First-principles data

Compound; Case; Theory; Remark; Net Nb growth per cycle (200 °C) [atoms/nm²]; Net Si growth per cycle (200 °C) [atoms/nm²]
NbBr5/SiH3CH3 thermal ALD of NbSi2 (NbBr5 dosed first) on Si-terminated NbSi2(10-12); doses: 10 Pa for 2 s then 100 Pa for 10 s, with 5 s purges; a mean-field microkinetic model on RPBE//rev-vdW-DF2 (worse than guessing on published processes); "this model missed its lab check; some by-products' volatility is assumed; saturation is unsure, as dense layers rebuild the surface; no growth of NbSi2, with solid C favoured; that may be false, as this functional puts deposition too far uphill"; -0.14; -0.27